HSEsol run on AlGaMgO4 [R3m, #160] finished: theoretical direct band gap = 4.352 eV
HSE run on Cd3SeTe2 [I-4m2, #119], (1 0 0) facet, 4.5 Å slab finished: theoretical direct band gap = 2.617 eV